Calculated properties

## rhombohedral ordered Sn₀.₅Ge₀.₂₅Si₀.₂₅ (space group R3m)
PET-OMAD-S (machine-learned potential) results
frequency of the lowest Γ-point optical mode (negative values denote imaginary frequencies): 40.55 cm^-1

## tetragonal Mn-Ir-Au compound Mn₂IrAu (space group P4/mmm)
MACE-MPA-0 (machine-learned potential) results
remark: not the ground state
frequency of the lowest Γ-point optical mode (negative values denote imaginary frequencies): 65.21 cm^-1

## monoclinic BiSb₃Se₃Te₃ (space group Cm)
PET-OMat-S (machine-learned potential) results
frequency of the lowest Γ-point optical mode (negative values denote imaginary frequencies): 38.37 cm^-1

## monoclinic Bi₂Sb₂SeTe₅ (space group Cm)
PET-OMAD-S (machine-learned potential) results
frequency of the lowest Γ-point optical mode (negative values denote imaginary frequencies): 31.88 cm^-1

## rhombohedral CdPbSeTe (space group R3m)
SevenNet-0 (machine-learned potential) results
frequency of the lowest Γ-point optical mode (negative values denote imaginary frequencies): 46.53 cm^-1

## rhombohedral BiSbSeTe₂ (space group R3m)
PET-MAD-S 1.6+D3(BJ) (machine-learned potential) results
frequency of the lowest Γ-point optical mode (negative values denote imaginary frequencies): 45.30 cm^-1

## rhombohedral cadmium indium aluminum oxide (CdInAlO₄) (space group R3m)
PBE results
frequency of the lowest Γ-point optical mode (negative values denote imaginary frequencies): 69.61 cm^-1

## orthorhombic Al₃As₄In₂P (space group Imm2)
PET-OMAD-S+D3(BJ) (machine-learned potential) results
frequency of the lowest Γ-point optical mode (negative values denote imaginary frequencies): 44.09 cm^-1